DFT (PBEsol) predicts that Bi replacing Cd in defect chalcopyrite cadmium aluminum selenide (1 in 5) has a total spin moment m_s of the cell of 0.999 μ_B and a largest single-site spin moment (m_max) of 0.267 μ_B.
DFT (PBE) gives the (11-20) facet of hafnium monosilicide (HfSi) (P63/mmc, no. 194) (7.5 Å film) a work function of 4.28 eV.
DFT (PBEsol) gives the Ge1 Mo1 Si1(100) surface (I4mm, no. 107) (6.6 Å film) a work function of 4.70 eV.
SevenNet-0 (machine-learned potential) gives In1 Li2 O4 Sc1 (I-4m2, no. 119) a frequency of the lowest Γ-point optical mode (negative values denote imaginary frequencies) of 135.1 cm-1.
DFT (PBEsol) predicts that a neutral vacant Sb site in tetragonal double perovskite Sr2GaSbO6 (40-atom cell) has a total spin moment m_s of the cell of 5 μ_B and a largest single-site spin moment (m_max) of 0.480 μ_B.
PW91 gives the (100) surface of HfGeO4 (Cmmm) (9.9 Å film) (remark: doubtful: it includes the strain energy of another functional's geometry) a specific surface energy of 0.92 J/m².
DFT (PBE) predicts that neutral antisite Ta on the Mo sublattice in Mo1 S2 Se2 Ta1 (P-6m2, no. 187) (24-atom cell) (remark: doubtful) has an electronic DOS in a window of about ±0.4 eV centered on the Fermi energy of 0.510 states/eV per atom.
DFT-LDA predicts that the 4H-germanium(0001) surface (P63/mmc, no. 194) (20.0 Å film, hydrogen-capped) has an EA of 3.49 eV.
rVV10 predicts that a neutral Sc-on-Sb antisite in ScGeSbTe4 (R3m) (28-atom cell) (remark: doubtful) has an electronic DOS in a window of about ±0.4 eV centered on the Fermi energy of 0.177 states/eV per atom.
rev-vdW-DF2 predicts that a neutral vacant S site (site 3 of 3) in a sheet of ordered Sn0.75Si0.25S2 (24-atom cell) (remark: doubtful) has an EA of 5.60 eV.
DFT (PBEsol) gives a neutral vacant Ge site in ordered Sn0.5Ge0.5O2 (Cmmm, no. 65) (24-atom cell) a total spin moment m_s of the cell of 3.988 μ_B and a largest single-site spin moment (m_max) of 0.472 μ_B.
LDA (VWN) predicts that Nb replacing Mo (next to 8 Al and 4 Mo) in Al5 Mo3 (Pmmm, no. 47) (16.7% Nb) has an electronic DOS in a window of about ±0.4 eV centered on the Fermi energy of 0.624 states/eV per atom.
DFT (PBEsol) predicts that the B1 aluminum nitride(110) surface (4.3 Å film) has a specific surface energy of 3.76 J/m².
ADP (force field) predicts that the (11-20) surface of TaCu (R-3m) (8.4 Å film) has a specific surface energy of 2.21 J/m².
DFT (PBE) predicts that the (001) facet of tantala (Ta2O5) (C2/m, no. 12) (13.8 Å film) (remark: doubtful: it includes the strain energy of another functional's geometry) has a specific surface energy of 0.74 J/m².
DFT-LDA predicts that the (11-20) surface of ilmenite-type MgSnO3 (R-3) (7.9 Å film) has an EA of 5.69 eV.